ThCoSn (space group P-62m), Ga substituting for Sn, 1 in 9 by DFT (r2SCAN) => length of lattice vector a 7.326 Å, lattice parameter c 4.023 Å, mean dopant-site bond length (CN = 12) 3.028 Å, change in average atomic volume -1.220 %
Cu3Mg3As4 (space group P-43m), neutral magnesium antisite on the copper site, 40-atom cell, from the pure elements by DFT (LDA) (remark: doubtful: it includes the strain energy of another functional's geometry) => E_form -0.85 eV
(110)-oriented CuW surface (space group P4/mmm), 11.2 Å film by DFT-PBE => electronic DOS in a window of about ±0.2 eV centered on the Fermi energy 0.842 states/eV per atom
2H-molybdenum ditelluride (space group P6_3/mmc), neutral tellurium vacancy, 24-atom cell, Te-rich by DFT (LDA) (remark: doubtful: it includes the strain energy of another functional's geometry) => E_form 3.18 eV
zirconium monocarbide (ZrC), (001) film, about 9 Å thick, with Ta for the outermost Zr by DFT-PBE => electronic DOS in a window of about ±0.2 eV centered on the Fermi energy 0.198 states/eV per atom
AlIn5AsNSb4 (space group Pm) by DFT (r2SCAN) => V/N 29.1 A^3/atom
(11-20)-oriented Ga2InSbAs2 surface (space group P3m1), 10.7 Å film by DFT (r2SCAN) => theoretical band gap 0.96 eV
(110)-oriented half-Heusler BiCoZr surface, 6.6 Å film by PET-OMat-S (machine-learned potential) => γ_surf 1.39 J/m²
(100)-oriented epsilon-dititanium nitride surface, 14.9 Å film by PET-OMat-S (machine-learned potential) => γ_surf 2.55 J/m²
(11-20)-oriented Co2Fe surface (space group P-3m1), 6.2 Å film by DFT-PBEsol => magnetic moment 2.07 μB per atom
1T-tin(IV) selenide, sheet, 1 layer by PBE+D3 => hole effective mass m_h* harmonically averaged over directions 0.363 m_e
(001)-oriented TiTa2Ge2Si4 surface (space group C222), 20.1 Å film by DFT-PBE => γ_surf 2.42 J/m²
MnZnO2 (space group P-6m2), (11-20) surface, 3.6 Å film by WC (remark: not the ground state) => magnetic moment 1.24 μB per atom
(110)-oriented NbTiGe4 surface (space group F222), 4.3 Å film by PET-OMat-S (machine-learned potential) => γ_surf 1.27 J/m²
schafarzikite-type zinc antimonite, neutral interstitial lithium, 28-atom cell by r2SCAN+D4 (remark: doubtful) => net μ_spin per cell 0.492 μB, largest atomic spin magnetic moment 0.018 μB
AlPdLi2 (space group F-43m), neutral lithium vacancy (next to 4 Al and 4 Li), 64-atom cell, from the pure elements by DFT-PBE (remark: doubtful: it includes the strain energy of another functional's geometry) => E_form 0.64 eV
WGeSi (space group I4mm), neutral germanium antisite on the tungsten site, 27-atom cell by DFT-PBEsol => mean outward relaxation of the nearest neighbours around the defect 0.055 Å, largest displacement of a host atom 0.070 Å
(110)-oriented fluorite-type nickel disilicide surface, 7.7 Å film by DFT (LDA) => theoretical band gap 0.00 eV
fcc lanthanum, neutral single vacancy, 36-atom cell by DFT (r2SCAN) (remark: doubtful: the cell, or its vacuum, may be too small for this result) => mean outward relaxation of the nearest neighbours around the defect 0.058 Å, largest displacement of a host atom 0.125 Å
ordered InSe0.5S0.5, phosphorus-for-selenium substitution in a sheet, 1 in 9 by DFT (r2SCAN) (remark: doubtful) => ionization energy 6.26 eV
Sm3InN (space group Pm-3m) by DFT (r2SCAN) => magnetic moment 3.33 μB per atom
PdSeS (space group Pca2_1) by DFT-PBE (remark: doubtful: it includes the strain energy of another functional's geometry) => formation energy from the elements -0.24 eV atom⁻¹
B4P3N (space group Cm) by GFN1-xTB (tight binding) => V/N 10.4 A^3/atom
Li2NiO2 (space group Immm), neutral O vacancy, 45-atom cell, from the pure elements by DFT-PBEsol => E_form 3.85 eV